First-principles data

Crystal; Case; Functional; Surface energy [J/m2]; experimental value
fcc Zr; (1 1 0) surface plane, 11.0 Å thick; PBEsol+SOC; 1.8; Zr (α (hcp), P63/mmc): mean surface energy 1.9 J/m²